First-principles data

DFT (r2SCAN) run on ordered ZnS₀.₆₂₅Se₀.₃₇₅ (Pmm2), As_Se (site 2 of 2), 1 in 6 finished: substitutional energy = 2.15 eV
r²SCAN+SOC run on BaTeSe2 (P4mm), Rb substituting for Ba, 1 in 8 (remark: doubtful: it includes the strain energy of another functional's geometry) finished: substitutional energy = 2.26 eV
hybrid DFT (HSE06) run on RuAl6 (Cmcm), Cr substituting for Ru, 1 in 4 (remark: doubtful) finished: substitutional energy = 2.94 eV
DFT-LDA run on trirutile-type Bi₂MgO₆, Au_Bi, 1 in 8 (remark: doubtful: it includes the strain energy of another functional's geometry) finished: substitutional energy = 3.57 eV
hybrid DFT (HSE06) run on delafossite CuLaO₂ (R3̄m), Ti_Cu, 1 in 8 finished: substitutional energy = -0.46 eV
hybrid DFT (HSE06) run on InCu₂ (Fd3̄m), Cd_In, 1 in 8 (remark: doubtful) finished: substitutional energy = 0.32 eV
r²SCAN+rVV10 run on NbScAs (P4/nmm), Zr_Sc, 1 in 8 finished: substitutional energy = 0.04 eV
DFT (r2SCAN) run on Ru₂LaBaGe₂ (P4mm), Ag_Ru, 1 in 8 finished: substitutional energy = 1.18 eV
DFT (r2SCAN) run on zinc-blende ZnS, Si_Zn, 1 in 16 finished: substitutional energy = 3.58 eV
DFT (r2SCAN) run on SnCu₂MgTe₄ (I4̄2m), Hf_Sn, 1 in 4 finished: substitutional energy = -1.10 eV
PET-MAD-S 1.6 (machine-learned potential) run on CuF₃ (R3̄c), Cd_Cu, 1 in 8 finished: substitutional energy = -1.33 eV
hybrid DFT (HSE06) run on Zn₂Hf₃Y₂ (R3m), In_Zn (next to 4 Hf, 4 Y and 3 Zn), 1 in 8 (remark: doubtful: it includes the strain energy of another functional's geometry) finished: substitutional energy = -0.13 eV
mBEEF run on VMgI₄ (R3̄m), Sc_Mg, 1 in 4 (remark: doubtful: it includes the strain energy of another functional's geometry) finished: substitutional energy = 0.05 eV
hybrid DFT (HSE06) run on W₃Ta₅ (P4/mmm), Sc_Ta (site 3 of 3), 1 in 20 finished: substitutional energy = 1.48 eV
SevenNet-l3i5 (machine-learned potential) run on ZnAuFe (P4/nmm), Mo_Fe, 1 in 8 (remark: doubtful: it relaxed to a cell whose proportions differ from the given one's by over 8%) finished: substitutional energy = 0.30 eV
hybrid DFT (HSE06) run on RuTi₃ (P4/mmm), Ta_Ti (14-fold site), 1 in 24 finished: substitutional energy = -0.20 eV
hybrid DFT (HSE06) run on Bi₂Pb₂S₃Po₂ (P3̄m1), Se_Po, 1 in 8 (remark: doubtful: it includes the strain energy of another functional's geometry) finished: substitutional energy = -0.34 eV
optB88-vdW run on La3Au3Sb4 (I-43d), P substituting for Sb, 1 in 16 (remark: doubtful: it includes the strain energy of another functional's geometry) finished: substitutional energy = 0.44 eV
PBEsol+D3(BJ) run on NaCsPH (P3m1), Ca_Na, 1 in 9 (remark: doubtful: it includes the strain energy of another functional's geometry) finished: substitutional energy = 0.14 eV
SCAN run on Ca2HgSn (Fm-3m), Cd substituting for Hg, 1 in 8 (remark: doubtful: it includes the strain energy of another functional's geometry) finished: substitutional energy = 0.56 eV
MS2 run on Ba2VN3 (Cmce), As substituting for N (site 2 of 3), 1 in 12 (remark: doubtful: it includes the strain energy of another functional's geometry) finished: substitutional energy = 1.03 eV
r²SCAN+D3(BJ)-ATM run on orthorhombic ZnGeN₂, Cu_Zn, 1 in 8 (remark: doubtful: it includes the strain energy of another functional's geometry) finished: substitutional energy = 2.32 eV
hybrid DFT (HSE06) run on A15 IrV₃ (Pm3̄n), Rh_Ir, 1 in 8 finished: substitutional energy = 0.76 eV
DFT (r2SCAN) run on Ir₂Mg₄GeSi (P6̄m2), Al_Ge, 1 in 4 finished: substitutional energy = -0.15 eV
WC run on Hf5ZrTi2N4 (P1), F substituting for N (next to 3 Hf, 2 Ti and 1 Zr), 1 in 12 (remark: doubtful: it includes the strain energy of another functional's geometry) finished: substitutional energy = 1.19 eV
MACE-MPA-0 (machine-learned potential) run on MgZn2SSe2 (Imm2), Cl substituting for Se (next to 4 Zn), 1 in 10 finished: substitutional energy = 0.01 eV
r²SCAN+rVV10 run on PdLaMg₂ (Cmcm), Pb_Mg, 1 in 12 finished: substitutional energy = -0.65 eV
DFT (r2SCAN) run on NiFe₂P (P1), Os_Fe (next to 7 Fe, 3 Ni and 4 P), 1 in 16 finished: substitutional energy = 0.53 eV
DFT (r2SCAN) run on BiLaTe (P4/nmm), P_Te, 1 in 8 finished: substitutional energy = 1.88 eV
AM05 run on YPd5Si (P4/mmm), Cu substituting for Pd (12-fold site), 1 in 20 (remark: doubtful: it includes the strain energy of another functional's geometry) finished: substitutional energy = 1.07 eV
DFT (r2SCAN) run on wurtz-stannite SnCdAg₂S₄, Pb_Ag, 1 in 8 finished: substitutional energy = 0.65 eV
rVV10 run on 1T-VSe2 (P-3m1), Br substituting for Se, 1 in 18 finished: substitutional energy = -0.77 eV